DFT results

| Crystal | Space group | System | Functional | Remark | Mean electron effective mass [electron masses] |
|---|---|---|---|---|---|
| Cs2HI | #127 | +0.5% biaxial strain parallel to (001) | r²SCAN | - | 0.67 |
| Y6WO12 | R-3 | - | r²SCAN | doubtful | 6.12 |
| BeCd2SSe2 | #8 | - | PBEsol | - | 0.14 |
| CaPbCl4 | #12 | - | rev-vdW-DF2 | - | 0.93 |